## brannerite-type V2MgO6, interstitial oxygen (O_i)
r2SCAN with HSE06 band edges results
(+/0) donor level above the valence band: 1.49 eV
(+/0) donor level below the conduction band: 2.66 eV
(0/2−) transition level above the valence band: 2.89 eV
(0/2−) transition level below the conduction band: 1.26 eV

## 2H-WSe2, selenium–tungsten divacancy (V_Se–V_W)
HSE06 hybrid DFT results
remark: shallow levels aren't counted
most positive stable net charge: 0 e

## Fe4Ta4Si7 (101) (space group I4/mmm), top layer Ta2Si2, then 2 Fe
r2SCAN meta-GGA results
workfunction: 4.22 eV

## K3Os(SO2)(CN)4·H2O (010) (space group P-1), top layer ONH, then H, from the bulk band edges
r2SCAN+rVV10 results
CBM depth below vacuum: 3.07 eV

## Bi4Cu3La3 (space group I-43d), vanadium replacing copper
r2SCAN+rVV10 with HSE06 band edges results
remark: further charges may be stable
unpaired-spin count for q = 0: 4
unpaired-spin count for q = -1: 5

## Bi3Mg3La (space group R-3), interstitial lanthanum (La_i)
r2SCAN+rVV10 with HSE06 band edges results
unpaired-spin count for q = +3: 0.00
unpaired-spin count for q = +2: 1
unpaired-spin count for q = +1: 2
unpaired-spin count for q = 0: 3

## AlCoSi (space group P21/m), neutral cobalt vacancy (V_Co), Co-rich
r2SCAN meta-GGA results
formation energy without structural relaxation: 1.74 eV
ΔM_net: 0.0 μ_B

## SnCu2Te3 (011) (space group Imm2), top layer Te, then Sn
r2SCAN+rVV10 results
workfunction: 5.27 eV

## Ca3SiO (010) (space group Pnma), top layer a half-occupied layer of Ca, then O, from the bulk band edges
HSE06 hybrid DFT results
remark: The ionisation energy lies outside the usual range, so it may be wrong
ionization potential: 1.61 eV

## V2TaMnO8 (space group Cmmm)
r2SCAN meta-GGA results
ΔHf: -2.64 eV per atom

## Ti6Si2P (10-10) (space group P-62m), top layer Ti, then Si
r2SCAN meta-GGA results
workfunction: 4.02 eV

## Sr2AlNbO6 (space group Fm-3m), Sr migration by the interstitial mechanism, charge: 2, path: the easiest that leads in all three directions
r2SCAN on a learned potential's paths results
3D migration barrier: 1.43 eV

## K2SeBr6 (space group P4/mnc), (100) surface, ending in half a plane of Br over half a plane of Br and K2SeBr2, from the bulk band edges
HSE06 hybrid DFT results
ionization potential: 7.08 eV

## orthorhombic SnTe (space group Pnma), Nd on the Sn site, in the growth that favours it most
r2SCAN+rVV10 with HSE06 band edges results
defect formation energy at mid-gap: 0.37 eV

## Bi4Pd4Sr3 (100) (space group Immm), top layer Bi4Pd4Sr3, then Bi4Pd4Sr3
r2SCAN+rVV10 results
surface formation energy: 0.90 J m⁻²

## NaCdAs (space group Pnma), Na vacancy
HSE06 hybrid DFT results
(0/−) acceptor level above the valence band: 0.02 eV
(0/−) acceptor level below the conduction band: 0.22 eV